Simulation summary

orthorhombic Y₅Rh₂Au₂ (No. 64) | r²SCAN | calculated electronic band gap Eg with SOC included 0.00 eV
orthorhombic CaBi₂F₁₁ (No. 72) | HSE | calculated electronic band gap Eg with SOC included 0.00 eV